Calculated properties

Within r²SCAN, double perovskite Ca2ScNbO6 is found to have a density of 4.28 g/cm³, an energy above competing phases of -25 meV/atom and a cohesive energy of 6.59 eV/atom.
Within r²SCAN+rVV10, ordered Mg0.5Hg0.5Se (I-42d, tetragonal) is found to have a density of 5.80 g/cm³, an energy above competing phases of 36 meV/atom and a cohesive energy of 2.82 eV/atom.
Th4Ni2C5 (Pmmm, orthorhombic) was studied in r²SCAN, where its density equals 10.52 g/cm³, its energy above competing phases equals 56 meV/atom, its cohesive energy equals 6.85 eV/atom and its states at Fermi level equals 0.77 per eV per atom.
Within r²SCAN, ScTiCo2 (Fm-3m, cubic) is found to have a density of 6.10 g/cm³, an energy above competing phases of 33 meV/atom, a cohesive energy of 4.88 eV/atom and a states at Fermi level of 0.36 per eV per atom.
NdRuCl (P-3m1, trigonal) was studied in vdW-DF-cx, where its density equals 6.04 g/cm³, its energy above competing phases equals 79 meV/atom and its states at Fermi level equals 0.75 per eV per atom.
ZrSi2-type HfSi2 was studied in r²SCAN, where its density equals 8.03 g/cm³, its energy above competing phases equals 10 meV/atom, its cohesive energy equals 5.79 eV/atom and its states at Fermi level equals 0.21 per eV per atom. In the lab, HfSi2 (Cmcm) shows a density of 8.03 g/cm³ (theoretical density).
Within r²SCAN+U, K2NaVOF5 (I4mm, tetragonal) is found to have a density of 3.11 g/cm³ and an energy above competing phases of -32 meV/atom.
Within r²SCAN+rVV10, CuFe2GaTe4 (I-42m) is found to have a density of 5.77 g/cm³, an energy above competing phases of 82 meV/atom and a cohesive energy of 3.51 eV/atom.
Within r²SCAN, Sc4Zr3O12 (P-1, triclinic) is found to have a density of 4.81 g/cm³, an energy above competing phases of 20 meV/atom and a cohesive energy of 7.32 eV/atom.
NiRh2S4 (C2/m) was studied in r²SCAN, where its density equals 5.75 g/cm³, its energy above competing phases equals 66 meV/atom, its cohesive energy equals 4.43 eV/atom and its states at Fermi level equals 0.04 per eV per atom.
Within r²SCAN+rVV10, zinc-blende ZnSe (F-43m) is found to have a density of 5.34 g/cm³, an energy above competing phases of -494 meV/atom and a cohesive energy of 3.02 eV/atom. In experiments on ZnSe (F-43m), the density is 5.266 g/cm³ (cubic, 300 K) and the cohesive energy is 119.2 kcal/mol (atomization energy per formula unit).
Within r²SCAN, Zr2NiAs2 (P63/mmc) is found to have a density of 7.41 g/cm³, an energy above competing phases of -32 meV/atom, a cohesive energy of 5.50 eV/atom and a states at Fermi level of 0.16 per eV per atom.
ZrMn6Ga2Sn4 (P6/mmm) was studied in r²SCAN, where its density equals 7.36 g/cm³, its energy above competing phases equals 50 meV/atom, its cohesive energy equals 3.52 eV/atom and its states at Fermi level equals 0.56 per eV per atom.
MnFe2Co3 (P4/mmm, tetragonal) was studied in GGA-PBEsol, where its density equals 8.54 g/cm³ and its states at Fermi level equals 0.43 per eV per atom.
CuCd2InSe4 (Cm, monoclinic) was studied in r²SCAN, where its density equals 5.60 g/cm³, its energy above competing phases equals 29 meV/atom and its cohesive energy equals 2.95 eV/atom.
lacunar spinel GeV4S8 was studied in r²SCAN, where its density equals 3.77 g/cm³, its energy above competing phases equals 4 meV/atom and its cohesive energy equals 4.59 eV/atom. Measurements on it find a density of 3.932 g/cm³ (cubic, calculated from X-ray cell).
Within r²SCAN+rVV10, Ca3Bi2O (Pbam) is found to have a density of 5.81 g/cm³, an energy above competing phases of 124 meV/atom, a cohesive energy of 4.04 eV/atom and a states at Fermi level of 0.24 per eV per atom.
VMo2O6 (P42/mnm, tetragonal) was studied in r²SCAN+U, where its density equals 5.70 g/cm³, its energy above competing phases equals 14 meV/atom and its states at Fermi level equals 0.20 per eV per atom.
Within r²SCAN, Li5YO4 (P2/m, monoclinic) is found to have a density of 3.20 g/cm³, an energy above competing phases of 39 meV/atom and a cohesive energy of 4.76 eV/atom.
TaO (Pm-3m, cubic) was studied in r²SCAN, where its density equals 13.17 g/cm³, its energy above competing phases equals 23 meV/atom, its cohesive energy equals 7.56 eV/atom and its states at Fermi level equals 0.27 per eV per atom.
Within r²SCAN, Ca7Hf(BO3)6 (R-3, rhombohedral) is found to have a density of 3.43 g/cm³, an energy above competing phases of 15 meV/atom and a cohesive energy of 6.56 eV/atom.
PS2 (P21, monoclinic) was studied in r²SCAN+rVV10, where its density equals 2.37 g/cm³, its energy above competing phases equals 98 meV/atom and its cohesive energy equals 3.35 eV/atom.
Within r²SCAN, Ni2B (I4/mcm, tetragonal) is found to have a density of 8.32 g/cm³, an energy above competing phases of -21 meV/atom, a cohesive energy of 5.43 eV/atom and a states at Fermi level of 0.57 per eV per atom. As measured, it has a density of 7.9 g/cm³ (CuAl2 type).
Ti3W (P21/m) was studied in r²SCAN, where its density equals 8.09 g/cm³, its energy above competing phases equals 69 meV/atom, its cohesive energy equals 5.46 eV/atom and its states at Fermi level equals 1.42 per eV per atom.